HfCuSi2 (P4/nmm): calculated and measured properties

Lattice constant a
- calculated, r2SCAN meta-GGA: 3.663 Å
- expt.: 3.732 Å (AsCuSiZr type, X-ray diffraction)

Lattice constant c
- calculated, r2SCAN meta-GGA: 8.976 Å
- expt.: 8.99 Å (AsCuSiZr type, X-ray diffraction)